Computed values

At the HISS level, V_O near the interface of SiO<sub>2</sub> on Si<sub>0.75</sub>Ge<sub>0.25</sub>(110), Si<sub>0.75</sub>Ge<sub>0.25</sub> lattice-matched in plane to Si (0.1 Å into the Si0.75Ge0.25 from interface 1, total charge 0, reaction: Si-Si + H2 → Si-H + H-Si) (remark: one path at one site in one model; not checked against measurements) shows an E<sub>IS</sub> relative to neutral site + H<sub>2</sub>(g) of 0.09 eV, an apparent reaction barrier measured from the isolated neutral site and gaseous H<sub>2</sub> of 2.42 eV and an energy of the final state with respect to the neutral site plus free H<sub>2</sub> of -0.27 eV.
At the RPBE level, a regular Si-O bond adjacent to the Si<sub>4</sub>O<sub>5</sub>N<sub>2</sub>/Si(001) interface (1.4 Å into the amorphous Si4O5N2 from interface 1, total charge 0, reaction: among the atoms of Si-O + H2, a step that breaks H-H and forms Si-H and O-H) (remark: one path at one site in one model; not checked against measurements) shows an E<sub>IS</sub> relative to neutral site + H<sub>2</sub>(g) of 0.12 eV.